According to B2GP-PLYP-D3(BJ)//ωB97X-D3(BJ), the gas-phase dissociative electron attachment e⁻ + Ge(OH)(OtBu) → Ge(OH)⁻ + OtBu (remark: not checked against measurements) has a minimum energy thermochemically required for the reaction at 0 K of 3.59 eV.

According to HSE06-D3(BJ)//r²SCAN+rVV10, the reaction Zn(OiPr)* + F* → Zn vacancy + ZnF(OiPr)(g) at a top Zn atom (originally bonded to 4 F and 1 O) on fluorinated ZnO(10-10) in the wurtzite structure, 11.9×10¹⁴ F/cm² (1.34 nm² cell) (remark: not checked against measurements; the surface is metastable, as it has a lower form) has an E_des of the etch product of 3.17 eV.